Calculated properties

At the r²SCAN+rVV10 level, trigonal Cs<sub>2</sub>Au<sub>3</sub>Br(01-13) surface [P-3m1] shows a work function Φ of 2.91 eV.
At the DFT-r2SCAN level, orthorhombic CaYHf<sub>2</sub>N<sub>4</sub>(110) surface [Imma] shows a work function Φ of 1.66 eV.
According to DFT-r2SCAN, the (210) surface of RhIrP [F-43m] has a work function Φ of 5.05 eV.
According to r²SCAN+rVV10, hexagonal ZrPd<sub>2</sub>Be<sub>3</sub>(10-12) surface [P6/mmm] has a work function Φ of 4.23 eV.
At the DFT-r2SCAN level, tetragonal RuAl<sub>3</sub>(116) surface [I4/mmm] shows a work function Φ of 4.38 eV.
According to DFT-r2SCAN, monoclinic Zr<sub>6</sub>Ti<sub>2</sub>Re(20-3) surface [C2/m] has a work function Φ of 3.13 eV.
According to r²SCAN+rVV10, the (11-20) surface of TiMo2 [P-3m1] has a work function Φ of 4.56 eV.
At the r²SCAN+rVV10 level, the (100) surface of LiTe3 [Im-3m] shows a work function Φ of 4.78 eV.
According to DFT-r2SCAN, cubic Mg<sub>3</sub>GaN(310) surface [Pm-3m] has a work function Φ of 3.57 eV.
At the DFT-r2SCAN level, rhombohedral Ti<sub>3</sub>Co<sub>2</sub>Cu<sub>2</sub>Sb<sub>4</sub>(0001) surface [R-3m] shows a work function Φ of 3.66 eV.
At the DFT-r2SCAN level, cubic La<sub>2</sub>MgBi(110) surface [Fm-3m] shows a work function Φ of 3.19 eV.
According to DFT-r2SCAN, cubic Mo<sub>6</sub>OsGe(211) surface [Pm-3] has a work function Φ of 4.35 eV.
According to DFT-r2SCAN, the (041) surface of Hf2TiPt3Zn3 [Cmcm] has a work function Φ of 3.71 eV.
At the DFT-PBEsol level, rhombohedral TiWRe<sub>2</sub>(10-11) surface [R-3m] shows a work function Φ of 3.91 eV.
At the r²SCAN+rVV10 level, trigonal KAu<sub>8</sub>Ga<sub>14</sub>(0001) surface [P-3m1] shows a work function Φ of 1.60 eV.
According to DFT-r2SCAN, cubic Ru<sub>2</sub>AlSi(110) surface [Fm-3m] has a work function Φ of 4.76 eV.
According to DFT-r2SCAN, beta-WB(111) surface has a work function Φ of 4.78 eV.
At the r²SCAN+rVV10 level, tetragonal Ta<sub>2</sub>W<sub>3</sub>GeSi<sub>9</sub>(110) surface [I4mm] shows a work function Φ of 4.30 eV.
At the r²SCAN+rVV10 level, the (0001) surface of NaBaCu2Sb2 [P-3m1] shows a work function Φ of 3.00 eV.
According to DFT-r2SCAN, L21 Ru<sub>2</sub>TaGa(331) surface has a work function Φ of 4.47 eV.
At the DFT-r2SCAN level, the (100) surface of TaFe2Ru9Ga2Al4 [C2/m] shows a work function Φ of 4.61 eV.
According to DFT-r2SCAN, trigonal Y<sub>3</sub>N<sub>2</sub>S(01-14) surface [P-3m1] has a work function Φ of 1.93 eV.
At the DFT-r2SCAN level, orthorhombic RuBeSi(100) surface [Fdd2] shows a work function Φ of 4.55 eV.
According to DFT-r2SCAN, tetragonal BaOsIrB<sub>2</sub>(001) surface [I-4m2] has a work function Φ of 1.92 eV.
According to DFT-r2SCAN, the (100) surface of Y4GaS3 [I4/mmm] has a work function Φ of 3.04 eV.
According to r²SCAN+rVV10, tetragonal PtTe<sub>4</sub>(210) surface [P4/m] has a work function Φ of 4.66 eV.
At the DFT-r2SCAN level, the (110) surface of ScFeCo2 [Fm-3m] shows a work function Φ of 4.26 eV.
At the DFT-r2SCAN level, cubic K<sub>2</sub>IrTaO<sub>6</sub>(100) surface [Fm-3m] shows a work function Φ of 3.30 eV.
According to r²SCAN+rVV10, monoclinic NaAgSe<sub>2</sub>(111) surface [C2/m] has a work function Φ of 4.86 eV.
At the DFT-r2SCAN level, triclinic CuSF(1-10) surface [P-1] shows a work function Φ of 5.44 eV.
At the DFT-r2SCAN level, the (301) surface of Y2InSi2 [P4/mbm] shows a work function Φ of 3.78 eV.
According to DFT-r2SCAN, cubic LiLaMg<sub>2</sub>(321) surface [Fm-3m] has a work function Φ of 2.96 eV.